Computed values

formula  system  functional  remark  result
excess fluorine atom in a-MoN  in one cell, at the highest saddle of the easiest endless path, with nearby atoms Mo 2.06, Mo 2.07, Mo 2.14, N 2.21, N 2.23, N 2.33, Mo 2.51 Å away, without zero-point energy  RPBE on rescaled r²SCAN geometries  not checked against measurements; for H in metallic glasses such barriers are mostly above the measured ones; a learned potential made the glass  permeability activation energy E_Φ per atom referenced to F2(g) 0.20 eV
excess oxygen atom in a-WN  in one cell, at the highest saddle of the easiest endless path, with nearby atoms W 2.02, W 2.10, W 2.16, W 2.28 Å away, without zero-point energy  RPBE on rescaled r²SCAN geometries  not checked against measurements; one hop may have a higher saddle; an unconverged hop may be higher; for H in metallic glasses such barriers are mostly above the measured ones; a learned potential made the glass  permeation activation energy E_P per atom relative to O2 gas in its triplet state 0.30 eV; activation barrier for diffusion 2.03 eV